First-principles data

Calculations on a slab cut parallel to the (001) plane of In$_{6}$GaBi$_{2}$ intermetallic (~8 Å thick, indexed on the ordered crystal's axes, outermost In replaced by Mg) with GGA-PBEsol yield a N(E) within ~0.2 eV of E$_{F}$ of 0.502 states/eV per atom.
With r²SCAN, we obtain for Ni$_{3}$Al$_{3}$Ga intermetallic in R$\bar{3}$m a volume per atom of 13.1 A^3/atom.